Crystal  Method  Remark  d(Mo–C) at the transition state for the bond being cleaved [Å]  Rigid-slab imaginary frequency at the first-order saddle point, given as a positive number [cm^-1]  net atomic Bader charges summed over the adsorbate in the transition state [e]  ZPVE correction to the forward barrier height [eV]
surface reaction Mo(C2H5)I3_ads → MoI3_ads + C2H5_ads over Mo(110)  rev-vdW-DF2  the barrier may be too low, as DFT didn't follow the whole path  2.75  75  -1.36  -0.04